Calculated properties

PBEsol on r2SCAN geometries predicts that tantalum diffusion by exchange with a vacancy in Al1 Ir1 in Pm-3m (replacing iridium, with an iridium-site vacancy as its partner) (remark: not checked against measurements) has a solute–vacancy binding energy (positive = attractive) of 0.02 eV.
optB86b-vdW on r2SCAN geometries gives antimony diffusion by exchange with a vacancy in B2 Ta1 in P6/mmm (replacing tantalum, with a tantalum-site vacancy as its partner) (remark: not checked against measurements) a solute–vacancy binding energy (positive = attractive) of 0.42 eV.